Calculated properties

a switching path (energies and Berry phases in r2SCAN+U) gives triclinic Bi8Fe5Cr3O24 (P1) an intrinsic coercive field of 20.0 MV/cm.
HSE06 gives orthorhombic Tl2SmCl5 (Pnma) (remark: 4f levels left out) a calculated minimum direct energy gap of 4.41 eV and a calculated energy gap including spin-orbit interaction of 4.12 eV.
r2SCAN+rVV10 gives monoclinic Cs6InO3 (C2/m) a heat of formation of -1.1 eV atom⁻¹.
r2SCAN gives cubic LiCuPo(110) surface (F-43m) a surface formation energy of 0.5 J/m^2.
r2SCAN predicts that hexagonal Ti4InC3 (P6_3/mmc) has a ρ of 5.65 g/cm^3, an energy relative to the most stable decomposition products of 1 meV per atom, a cohesive energy of the solid of 6.41 eV atom⁻¹ and a N(EF) of 0.26 per eV per atom.
a photodiode's simulation (drift-diffusion, with HSE06's gap and carriers and r2SCAN's spectrum) predicts that Ge31Si (P-42m) has a bandwidth (BW) as a photodiode of 155.45 GHz, a bandwidth-efficiency product (BEP) of 120.97 GHz, a saturation photocurrent per unit area of 72734.2 A/cm² and a quantum efficiency under 940 nm illumination of 78 %.
r2SCAN predicts that BaRuO4 (P21/c) has a largest atom-resolved magnetic moment of 0.79 μ_B, a saturation magnetization of 0.00 T and an energy by which FM order is favored over the best competing order of -5 meV per magnetic atom.
r2SCAN gives tetragonal HfTa2O6 (P4_2/mnm) a bulk modulus B0 of 253 GPa.